NbON in P3m1 was studied in r2SCAN+rVV10, where its E$_{f}$ equals -1.70 eV per atom.
Within r2SCAN meta-GGA, Li$_{3}$Hg in P4$_{1}$22 is found to have an E$_{f}$ of -0.24 eV per atom.
Within r2SCAN meta-GGA, Na$_{2}$BeO$_{2}$ in Ibam is found to have an E$_{f}$ of -2.08 eV per atom.
Within r2SCAN+rVV10, Be3HCl5 in C2/m is found to have an E$_{f}$ of -1.41 eV per atom.
TaVNi$_{2}$B$_{6}$ in Amm2 was studied in r2SCAN meta-GGA, where its E$_{f}$ equals -0.35 eV per atom.
Within r2SCAN+rVV10, Sr$_{2}$GeS$_{4}$ in P2$_{1}$ is found to have an E$_{f}$ of -1.66 eV per atom.
Within r2SCAN+rVV10, RaBa$_{2}$Cl$_{6}$ in P-3m1 is found to have an E$_{f}$ of -2.99 eV per atom.
Mn$_{2}$ThO$_{6}$ in P-31m was studied in r2SCAN meta-GGA, where its E$_{f}$ equals -2.75 eV per atom.